compound; space group; system; theory; remark; substitution energy E_sub [eV]
Hf3Au2Al; Fd-3m; Ag substituting for Au, 1 in 8; DFT (r2SCAN); -; 1.04
hexagonal Ga2S3; -; Au at the Ga position (Au_{Ga}) (site 1 of 2), substitution level 1/12; hybrid DFT (HSE06); -; 3.15
Heusler AlNbRu2; -; Ca at the Nb position (Ca_{Nb}), substitution level 1/8; OFR2; -; 3.09
Nb3Ti; P4/mmm; Zr at the Ti position (Zr_{Ti}), substitution level 1/8; hybrid DFT (HSE06); -; 0.24
MoV3; Fm-3m; Nb at the Mo position (Nb_{Mo}), substitution level 1/8; DFT (r2SCAN); -; 0.54
KB6; Pm-3m; Se substituting for B, 1 in 24; PET-OMat-S (machine-learned potential); -; 0.11
La2Se3; P2_1/m; As at the Se position (As_{Se}) (4-fold site), substitution level 1/24; hybrid DFT (HSE06); -; 2.52
Al11Ti5; P4mm; Zn at the Al position (Zn_{Al}) (site 7 of 7), substitution level 1/22; DFT-PBEsol; -; 0.35
Al4O7Sr; C2/c; H at the O position (H_{O}) (site 1 of 4), substitution level 1/28; SCAN+rVV10; doubtful: it includes the strain energy of another functional's geometry; 7.83
MgHg3Se2Te2; Pmm2; Ga substituting for Hg (next to 2 Se and 2 Te), 1 in 12; hybrid DFT (HSE06); doubtful: it includes the strain energy of another functional's geometry; 0.08
AgO3Sb; C2/m; As at the Sb position (As_{Sb}), substitution level 1/6; PET-OMAD-S (machine-learned potential); -; 0.90
ordered GaP0.2As0.6Sb0.2; R3m; Bi at the As position (Bi_{As}) (site 1 of 3), substitution level 1/12; OFR2; doubtful: it includes the strain energy of another functional's geometry; 1.14
RuV7; Im-3m; Nb at the vanadium position (Nb_{V}) (next to 8 V), substitution level 1/28; hybrid DFT (HSE06); -; 0.37
MoS8TaW2; Cm; Se at the S position (Se_{S}) (site 1 of 8), substitution level 1/32; MACE-MPA-0 (machine-learned potential); doubtful: it includes the strain energy of another functional's geometry; 0.36
AgInPdRh; F-43m; Li at the Pd position (Li_{Pd}), substitution level 1/8; DFT-PBEsol; -; -0.07
CaGeO3 perovskite; Pnma; Sn at the Ge position (Sn_{Ge}), substitution level 1/8; DFT (r2SCAN); -; 0.21